1. Al3Ca2Rh in R-3m, No. 166: r2SCAN real relative permittivity (n² − k²) at 633 nm -6.3, imaginary part of the dielectric constant at a wavelength of 633 nm 15
2. AlAsOV in P4/nmm, No. 129: r2SCAN real relative permittivity (n² − k²) at 633 nm 18, imaginary part of the dielectric constant at a wavelength of 633 nm 13
3. Ca3Au2Zn2As4 in P-3m1: r2SCAN real relative permittivity (n² − k²) at 633 nm 17, imaginary part of the dielectric constant at a wavelength of 633 nm 4.3
4. In8Mg2Sn in C2/m, No. 12: r2SCAN real relative permittivity (n² − k²) at 633 nm -33, imaginary part of the dielectric constant at a wavelength of 633 nm 19
5. Sc4Au5Al in P4/mmm: r2SCAN real relative permittivity (n² − k²) at 633 nm -6.5, imaginary part of the dielectric constant at a wavelength of 633 nm 10
6. Mg2RhZn in Pm, No. 6: r2SCAN real relative permittivity (n² − k²) at 633 nm -2.6, imaginary part of the dielectric constant at a wavelength of 633 nm 15
7. In2TiZr in P4/mmm, No. 123: r2SCAN real relative permittivity (n² − k²) at 633 nm 3.1, imaginary part of the dielectric constant at a wavelength of 633 nm 17
8. AlFeV2 in I4/mmm, No. 139: r2SCAN real relative permittivity (n² − k²) at 633 nm 3.4, imaginary part of the dielectric constant at a wavelength of 633 nm 22
9. La2CuGa3 in Pmm2: r2SCAN real relative permittivity (n² − k²) at 633 nm 2.5, imaginary part of the dielectric constant at a wavelength of 633 nm 11
10. GaN2Zr3 in P63/mmc, No. 194: r2SCAN real relative permittivity (n² − k²) at 633 nm -1.9, imaginary part of the dielectric constant at a wavelength of 633 nm 25
11. Ag3Ga12Zn in P4/mmm, No. 123: r2SCAN real relative permittivity (n² − k²) at 633 nm -46, imaginary part of the dielectric constant at a wavelength of 633 nm 24
12. RhZnZr2 in Amm2, No. 38: r2SCAN real relative permittivity (n² − k²) at 633 nm -4.3, imaginary part of the dielectric constant at a wavelength of 633 nm 22
13. Ga2Ti3Zn4 in C2/m, No. 12: r2SCAN real relative permittivity (n² − k²) at 633 nm 1.9, imaginary part of the dielectric constant at a wavelength of 633 nm 16
14. fluorite-type Al2Cu in Fm-3m, No. 225: r2SCAN real relative permittivity (n² − k²) at 633 nm 0.98, imaginary part of the dielectric constant at a wavelength of 633 nm 4.4
15. YCu9Sn2 in P4/mbm: r2SCAN real relative permittivity (n² − k²) at 633 nm -7.9, imaginary part of the dielectric constant at a wavelength of 633 nm 25
16. Sc6CoIn2 in P-62m: r2SCAN real relative permittivity (n² − k²) at 633 nm -0.19, imaginary part of the dielectric constant at a wavelength of 633 nm 16